Calculations on Eu2CCl2 (P-3m1) with r2SCAN yield a formation energy per atom of -1.32 eV atom⁻¹.
Calculations on CoNi2F6 (P42/mnm) with r²SCAN+U yield a formation energy per atom of -2.33 eV atom⁻¹.
With r2SCAN, we obtain for CeCoNi4 (Cmmm) a formation energy per atom of -0.24 eV atom⁻¹.
With r2SCAN, we obtain for CrSO4F (I-4) a formation energy per atom of -1.96 eV atom⁻¹.
Calculations on marcasite osmium dinitride with r2SCAN yield a formation energy per atom of 0.45 eV atom⁻¹.
With r2SCAN, we obtain for potassium tetratitanate (C2/m) a formation energy per atom of -3.12 eV atom⁻¹.
Calculations on Nb3SeBr7 (P3m1) with r2SCAN yield a formation energy per atom of -1.16 eV atom⁻¹.
Calculations on LaZn2Al (Cmcm) with PBE yield a formation energy per atom of -0.38 eV atom⁻¹.
Calculations on GaAuSc (P-62m) with r2SCAN yield a formation energy per atom of -0.80 eV atom⁻¹.
With r2SCAN, we obtain for CdAgF3 (R3c) a formation energy per atom of -1.92 eV atom⁻¹.
With r2SCAN, we obtain for AgLiO2 (I4122) a formation energy per atom of -0.86 eV atom⁻¹.
With r2SCAN, we obtain for Sc2Ni3Si (P63/mmc) a formation energy per atom of -0.73 eV atom⁻¹.
Calculations on IrCl2F4 (P-1) with HSE06 yield a formation energy per atom of -1.07 eV atom⁻¹.
With HSEsol, we obtain for Mg2BaLi2Te4 (P2/m) a formation energy per atom of -1.24 eV atom⁻¹.
With r2SCAN, we obtain for Pd2Co2Ce3P4 (Immm) a formation energy per atom of -1.16 eV atom⁻¹.
Calculations on barium metaphosphate (I-42d) with r2SCAN yield a formation energy per atom of -2.69 eV atom⁻¹.